Calculated properties

the reaction CF3C(O)2CC(CF3)O* → CC(CF3)O* + CF3C(O)O* on Rh(211) was studied in RPBE//rev-vdW-DF2, where its forward activation barrier from the adsorbed reactant equals 0.24 eV.
the reaction CH3Br* → CH3* + Br* on Si-terminated hexagonal MoSi2(10-11) was studied in harmonic transition-state theory on r2SCAN+rVV10//rev-vdW-DF2 (remark: the same calculation in rev-vdW-DF2 missed its lab check on barriers), where its log10(kf/s⁻¹) at 200 °C equals 3.3, its log10(kf/s⁻¹) at 300 °C equals 4.8, its log10(kf/s⁻¹) at 400 °C equals 5.8 and its log10 of the fraction of gas-phase collisions with the surface that lead to reaction at 300 °C equals -6.4.
Within RPBE on r2SCAN geometries, Al solute in hexagonal MoP (P6̄m2, hexagonal) (chemical-potential range limited by precipitation of the pure elements or by vacancies forming spontaneously, without other compounds as competing phases) (remark: the same calculation in r2SCAN missed its lab check; this route is in doubt) is found to have an activation energy for Mo-vacancy-mediated diffusion at equilibrium under Mo-rich conditions, referenced to the most stable site of 7.46 eV and a Q (V_Mo mechanism, equilibrium, P-rich, from the most stable site) of 4.30 eV.
The reaction O-[C6H15Si]* + MoCl5 → O-MoCl4* + [C6H15Si]Cl at a full inhibitor layer of (tert-butyl)(dimethylamino)dimethylsilane (bound by SiMe2(tBu)(NMe2) + H* → SiC6H15* + C2H7N; 2.1 per nm²) on non-crystalline SiO₂ with 4.1 surface OH groups per square nanometer (1.45 nm² supercell) was studied in HSE06-D3(BJ)//r2SCAN+rVV10 (remark: not checked against measurements; a higher saddle may lie on the way; one patch of a glass that a learned potential made; the slab has a lower form), where its ETS relative to the separated reactants equals 2.40 eV and its activation barrier from the adsorbed state equals 3.26 eV.